crystal; space group; case; functional; remark; result
galena (PbS); Fm-3m; interstitial B, with the pure elements as reservoirs; r²SCAN+rVV10 with HSE06 band edges; "a lower state may be missing; not checked against measurements"; "formation energy with Fermi level in mid gap 1.93 eV; most stable charge with Fermi level in mid gap 3 e"
wurtzite AlN; P63mc; Sc on Al's site next to Ti on Al's site, charge -1, spin 1, about Cs symmetry, nucleus: Al with 4 N at 1.81 to 1.91 Å, 3.18 Å from the atom with the most spin, mean of 2 alike; r²SCAN on HSE06 geometries; -; "quadrupole coupling eQVzz/h of ²⁷Al -3.88 MHz; net spin on the atom (in its Voronoi cell) 0.010 electrons"
tungsten-doped cubic-phase SrTiO3 (Pm-3m) (W on 3.7% of Ti sites, 6.2×10²⁰ W atoms per cm³); -; periodically doped with neutral impurities, r2SCAN cell parameters from before doping, excluding SOC; r²SCAN; the same calculation in HSE06 missed its lab check; "optical effective mass (undoped host with as many electrons in rigid bands) 0.743 m_e; unscreened plasma energy (undoped host with as many electrons in rigid bands) 1.52 eV"
silicon monovacancy near the interface of SiO2 with the (111) face of silicon; -; depth 4.0 Å in Si (interface 1), site coordinated by 4 Si; r²SCAN; "one site in one model; a nearby site is lower; a lower state of another sort isn't counted; the same calculation in HSE06 missed its lab check"; "effective correlation energy U (charge +1) 0.38 eV; effective correlation energy U (charge 0) 0.81 eV; effective correlation energy U (charge -1) 0.38 eV"
β-Si3N4(0001) covered with NH2 (6.0 nm⁻²) and NH (6.0 nm⁻²); -; "band of the bend of CH bonded to two C and Ru (mixed with the C-C stretch of CH bonded to two C and Ru; the highest in wavenumber of 4 such; 2 modes per cell) at the reacting site after the step N-H* + RuCp2 → N-Ru(C5H5)* + CpH, simulation cell of 1.5 nm²"; rev-vdW-DF2; "such values missed their lab check in r2SCAN+rVV10; the product may have lower forms"; harmonic wavenumber (intensity-weighted mean) 1386 cm-1
rutile germania; P42/mnm; fluorine at the oxygen position adjacent to gallium at the germanium position, charge 0, atom: F with 2 Ge at 1.98 to 2.03 Å, 1 Ga at 2.07 Å and 1 O at 2.46 Å, part of the defect; r²SCAN; -; Bader charge of F (ground state) -0.78 e
amorphous InGaZnO_x (In/Ga/Zn molar ratio 3/2/1); -; O atom (bonded to 3 In and 1 Zn at 2.04 to 2.23 Å), quenched, defect-free, sample ID 6; HSE06 on r²SCAN geometries; "such values missed their lab check; a learned potential made the glass"; quadrupole coupling C_Q of ¹⁷O -2.25 MHz
am-Ga2O3; -; mean spectrum of 8 random O atoms, defect-free, melt-quenched sample 7, broadened by 1 eV, energy scale aligned to the experimental peak of ZnO; r²SCAN with a full core hole; "such values missed their lab check; a learned potential made the glass"; "onset of the O K-edge absorption (where the cross-section reaches 0.25 Mb) 532.57 eV; centroid of the O K-edge absorption (over 528 to 548 eV) 538.91 eV; peak energy of the O K-edge absorption (1st of 2 peaks) 534.6 eV; peak energy of the O K-edge absorption (2nd of 2 peaks) 538.7 eV"
dissociation of rearranged MoCl5(NiPr2)⁺ into MoCl4(NiPr2)⁺ and Cl in the gas phase; -; -; ωB97M-V//ωB97X-D3(BJ); "not checked against measurements; the ion is at best metastable"; dissociation energy at 0 K 0.92 eV
amorphous indium gallium oxide with an atomic In:Ga ratio of 1:5; -; "Ga atom (bonded to 4 O; to 5 O without the defect; 2.36 Å from the defect) at an O vacancy with one H 2.9 Å away (charge -1; as H on metal; the missing O was bonded to 4 Ga; the metals nearest to the vacant site are Ga at 1.4 Å, Ga at 1.5 Å, Ga at 2.4 Å, Ga at 3.5 Å and Ga at 3.8 Å)"; HSE06 on r²SCAN geometries; "such values missed their lab check; a learned potential made the glass; metals trap two of the electrons, and in HSE06 such forms are almost never as stable as charge +1"; quadrupole coupling C_Q of ⁷¹Ga -16.5 MHz
Mo5Si3; I4/mcm; W5Si3-type structure, in shear on (110) along [001], other stresses relaxed; PBEsol; not checked against measurements; engineering shear strain at the peak stress 24.5 %
aluminum arsenide (AlAs); F-43m; recoil event initiated on the aluminum sublattice, primary knock-on atom with 4 bonds to As, directed along [-1 -0.72 0.65], 11° from head-on with a bonded neighbor, aimed 0.5 Å wide of the As atom 2.4 Å ahead, 144-atom system at 0 K; r²SCAN molecular dynamics; -; "farthest excursion of the struck atom (after a recoil of 6.91 eV) 0.93 Å; farthest excursion of the struck atom (after a recoil of 8.29 eV) 1.05 Å; farthest excursion of the struck atom (after a recoil of 9.95 eV) 1.16 Å; farthest excursion of the struck atom (after a recoil of 11.9 eV) 1.27 Å; farthest excursion of the struck atom (after a recoil of 14.3 eV) 2.23 Å; farthest excursion of the struck atom (after a recoil of 17.2 eV) 1.97 Å"
carbon (C); Fd-3m; silicon at a substitutional site adjacent to a hydrogen interstitial defect, spin state with total moment 0 μB for defect charge +1 and 1 μB for defect charge 0, metastable form of the defect at charge +1; HSE06; the pair isn't bound at some charges; "mass-weighted displacement ΔQ between the charge states (+1/0) 2.53 amu^½ Å; largest displacement of an atom between the charge states (+1/0) 1.18 Å"
Si-Cl scission by HF2⁻ (aq., Si(SiH3)3-Cl cluster for post-halogen-etch Si); -; 2 added explicit waters, c(etchant) = 1 mol/L, along the associative path; LC-ωPBE-D3(BJ)/SMD//B3LYP-D4; "this method missed its lab check; the change with temperature is unreliable; rough, as its top isn't a saddle"; log10 of the Eyring rate per bond in s⁻¹ (80 °C, 1 mol/L of etchant) 8.0
Ge-Ge scission by OH⁻(aq) (Ge model cluster: Ge(GeH3)(OH)2-GeH3); -; no further explicit solvent waters, etchant at 1 M, associative pathway; PBE0-D3(BJ)/SMD//B3LYP-D4; "this method missed its lab check; with so few waters the separated reactants lie too high, so the etchant seems too reactive"; "Gibbs energy of the reactant complex relative to the separated reactants (25 °C) -30.6 kJ/mol; Gibbs energy of the first transition state relative to the separated reactants (Ge-O forms and H transfer, 25 °C) 8.0 kJ/mol; Gibbs energy of the first intermediate relative to the separated reactants (adduct, 25 °C) -13.6 kJ/mol; Gibbs energy of the second transition state relative to the separated reactants (Ge-Ge breaks, 25 °C) -1.1 kJ/mol; Gibbs energy of the second intermediate relative to the separated reactants (with the bond broken and a new group on the center, 25 °C) -8.0 kJ/mol; Gibbs energy of the third transition state relative to the separated reactants (H transfer, 25 °C) 21.4 kJ/mol"
gaseous RuO2I2; -; name: diiododioxoruthenium; binary-encounter-Bethe (BEB) theory on G0W0 levels//ωB97X-D3(BJ); not checked against measurements; "electron-impact ionization rate coefficient (Maxwellian electrons, kT = 2 eV) 6.9e-16 m³/s; electron-impact ionization rate coefficient (Maxwellian electrons, kT = 3 eV) 5.2e-15 m³/s; electron-impact ionization rate coefficient (Maxwellian electrons, kT = 5 eV) 3.1e-14 m³/s; electron-impact ionization rate coefficient (Maxwellian electrons, kT = 10 eV) 1.4e-13 m³/s"
O_i near the SiO2/4H-SiC(11-20) interface; -; 0.6 Å deep in the amorphous SiO2 measured from interface #1, number of Si bonds 2 for charge +2 e and 2 for charge -2 e; HSE06; "one site in one model; its rebonding leaves an atom further out short of a bond; the defect moves or rebonds away from this site; not converged with the cell's size; its depth differs with its charge; this method missed its lab check"; effective correlation energy U (charge -1) -0.82 eV
otherwise pristine GaAs(001)-(2×4)β2; -; "reaction SiH3* → SiH2* + H* (decomposition of an adsorbed fragment; the group's H moves to a surface As atom that is three or more bonds from its site, and its Si atom bonds to a surface Ga atom that is two bonds from its site) at a threefold atom at the trench's edge and the dimer atom that it bears (Ga-SiH3 and As-H), surface supercell of 2.55 nm²"; RPBE//r²SCAN+rVV10; not checked against measurements; reaction energy 1.00 eV
reaction CH3OH* → CH3* + OH* on Ru(10-15) precovered with 2.2 tmm per nm²; -; 1.35 nm² cell, tmm: trimethylenemethane; harmonic transition-state theory on rev-vdW-DF2; "this method missed its lab check on clean surfaces' barriers; the layer rearranges into a lower form than its reference; the layer has a lower arrangement that the search missed; counts from the reactant's rearranged layer; the search may have missed a lower arrangement of the layer"; "log10 of the forward rate constant in s⁻¹ (200 °C) -1.7; log10 of the forward rate constant in s⁻¹ (300 °C) 0.7; log10 of the forward rate constant in s⁻¹ (400 °C) 2.5"
4H-silicon carbide; -; carbon-on-silicon antisite defect adjacent to a silicon vacancy, hk configuration on Si sites, total magnetic moment 3 μ_B for q = -1 and 2 μ_B for q = -2; r²SCAN; "the spin is unsure; this method missed its lab check"; "transition level above valence band (-1/-2) 2.00 eV; transition level below conduction band (-1/-2) 0.60 eV"
a 6-atom Mg cluster on bare CoSi2(111), ending in a Si-Co-Si trilayer; -; unreacted with the surface; r²SCAN+rVV10; "this method missed its lab check; a larger cell may hold a lower, longer shape"; energy of the heaped or upright form less the flat-lying form 0.70 eV
amorphous InGaZnO_x (In/Ga/Zn molar ratio 3/1/1); -; "In atom (neighbours O at 2.13, 2.14, 2.17 and 2.38 Å; nearest metal Zn at 3.06 Å; 2.32 Å from the defect) with the most spin in its sphere at an O vacancy holding one H (charge 0; as H on metal; the missing O was bonded to 2 In and 2 Zn; nearest metals Zn at 1.9 Å, In at 2.3 Å, In at 2.3 Å, Zn at 2.5 Å and Zn at 3.1 Å)"; r²SCAN; "not checked against measurements; a learned potential made the glass; it may ionize in a larger cell; this method's Ga and In couplings were 30 to 70% too small in two measured radicals; the isotropic part lacks core polarization; this form is never the stable one in HSE06"; "isotropic ¹¹⁵In hyperfine coupling 4504 MHz; principal ¹¹⁵In hyperfine value (smallest in size) 4429 MHz; principal ¹¹⁵In hyperfine value (middle in size) 4433 MHz; principal ¹¹⁵In hyperfine value (largest in size) 4648 MHz"
bare a-InGaZnO4 surface; -; one impact of a neutral 5 eV Cl atom, perpendicular incidence, aimed 0.1 Å off the highest In atom, path 1.69 Å from O (at the top) and 0.10 Å from In (1.2 Å below the top), substrate at 0 K, at maximum force on the projectile; r²SCAN; "not checked against measurements; one trajectory, not a mean; a learned potential made the glass"; potential energy (relative to the slab at rest and the projectile far away) 3.34 eV
As vacancy near the interface of pseudomorphic In0.5Ga0.5P on GaAs(001); -; 7.7-Å depth into GaAs relative to interface 1, bonded to 4 Ga atoms; r²SCAN; "one site in one model; one charge is only metastable; the same calculation in HSE06 missed its lab check"; "transition level above valence band of GaAs (+3/+2) -0.16 eV; transition level above valence band of GaAs (+3/+1) -0.29 eV; transition level above valence band of GaAs (+2/+1) -0.41 eV"
NiGa; Pm-3m; brittle cleavage parallel to the (111) crystallographic plane, interlayer spacing 0.83 Å at the cut, Ga termination on one face and Ni on the other; RPBE on rescaled r²SCAN geometries; not checked against measurements; "relaxed work of separation (both faces together, in the 1×1 cell) 2.30 J/m²; rigid work of separation (both faces together, unrelaxed) 2.74 J/m²; peak traction (in rigid separation, estimated at r2SCAN's peak opening) 16.3 GPa"
wurtzite ZnO; P63mc; N on O's site next to Na on Zn's site, charge +2, spin 1, about C1 symmetry, nucleus: Na with 3 O at 2.13 to 2.21 Å and 1 N at 2.77 Å, part of the defect, 2.77 Å from the atom with the most spin; DD-PBE0 on HSE06 geometries; the isotropic part lacks core polarization; "isotropic ²³Na hyperfine coupling a 3.64 MHz; axial ²³Na hyperfine coupling b (A∥ = a + 2b) 1.30 MHz"
2H-tungsten diselenide; -; nitrogen at the selenium position adjacent to a selenium vacancy, 2H stacking, experimental cell dimensions, defect charge +1, trigonal C3v configuration; r²SCAN; -; "mean distance from N to 3 W neighbours (for the defect's N) 1.945 Å; net spin moment 0 μB"
reaction Al(CH3CH(CH2)CH3)I2* → AlI2* + CH3CH(CH2)CH3* on Al/Cu-terminated θ-CuAl2(101); -; -; rev-vdW-DF2; this method missed its lab check; "activation barrier from the adsorbed reactant 0.72 eV; energy of the transition state relative to the gas-phase reactant -1.22 eV"
amorphous indium zinc oxide with an atomic In:Zn ratio of 2:1; -; "O atom (neighbours Zn at 2.13 Å (which has 4 O), In at 2.16 Å (6 O), In at 2.16 Å (5 O), In at 2.24 Å (6 O); 1.73 Å from the defect) at an O vacancy (charge +2; the missing O was bonded to 3 In and 1 Zn; nearest metals Zn at 2.0 Å, In at 2.4 Å, In at 2.5 Å, In at 2.6 Å and In at 3.3 Å)"; r²SCAN with a full core hole; "such values missed their lab check; a learned potential made the glass"; "shift of the onset of the O K-edge absorption (relative to the same atom without the defect) 0.17 eV; shift of the centroid of the O K-edge absorption (relative to the same atom without the defect) -0.53 eV"
Mo(C6H6) on Si-terminated Mo3Si(110) with 17.7 preadsorbed Si atoms per nm²; -; A = 1.35 nm²; RPBE//rev-vdW-DF2; "the same calculation in rev-vdW-DF2 missed its lab check on clean surfaces; the search may have missed a lower arrangement of the layer"; "formation energy (against Mo(s), CH4(g) and H2(g)) 6.76 eV; change in adsorption energy from the clean surface (positive if weaker) -0.05 eV"
rhombohedral LAO; -; hafnium at the aluminum position adjacent to silicon at the aluminum position, charge state +2; r²SCAN; -; "Bader charge of O (one atom 0.2 Å from the defect's centre) -1.48 e; Bader charge of O (mean over 2 atoms 2.5 Å from the defect's centre) -1.56 e; Bader charge of O (mean over 2 atoms 2.7 Å from the defect's centre, the lower in value of 2 sorts there) -1.56 e; Bader charge of O (mean over 2 atoms 2.7 Å from the defect's centre, the higher in value of 2 sorts there) -1.45 e; Bader charge of O (mean over 2 atoms 2.9 Å from the defect's centre) -1.45 e; Bader charge of O (one atom 3.7 Å from the defect's centre) -1.57 e"
outward diffusive transport of N at the mixed Al–Ir termination of IrAl(110); -; 3 N* per cell, areal density 5.9 nm⁻², weakest-binding N emerging from its minimum-energy site ≤ 2.15 Å deep to its minimum-energy surface site, other N* staying adsorbed; rev-vdW-DF2 + harmonic transition-state theory; "not checked against measurements; the layer reconstructs the surface, and other reconstructions may be lower; a lower route may have been missed; the saddle leads to a state with another adatom moved"; "log10 of the rate constant in s⁻¹ (200 °C) 5.6; log10 of the rate constant in s⁻¹ (300 °C) 6.9; log10 of the rate constant in s⁻¹ (400 °C) 7.8"